Within r²SCAN+rVV10, a neutral Ga atom on Si's site in Si(001)-(2×1):H at an in-plane strain of +3.0% (surface cell area 2.51 nm²) is found to have a mean length of the Ga atom's bonds to the host (in the top atomic layer) of 2.47 Å, a mean length of the Ga atom's bonds to the host (in the second atomic layer) of 2.44 Å, a mean length of the Ga atom's bonds to the host (in the third atomic layer (between the dimer rows)) of 2.44 Å, a mean length of the Ga atom's bonds to the host (in the third atomic layer (under a dimer row)) of 2.41 Å, a mean length of the Ga atom's bonds to the host (in the fourth atomic layer (between the dimer rows)) of 2.43 Å and a mean length of the Ga atom's bonds to the host (in the fourth atomic layer (under a dimer row)) of 2.40 Å.